{"formula": "Y2Pd3ZnGe4", "sg": "P-4m2", "xc": "r2SCAN", "real part of the relative permittivity at 633 nm": -1.6, "absorptive part ε2 of the complex permittivity for 633 nm light": 14}
{"formula": "ordered Hf0.5Ti1.5N", "sg": "P-3m1", "xc": "r2SCAN", "real part of the relative permittivity at 633 nm": 3.7, "absorptive part ε2 of the complex permittivity for 633 nm light": 18}